Computed values

BaMnP2Se8 in P-3, (10-10) surface, 10.5 Å film by r2SCAN → ionization potential 5.89 eV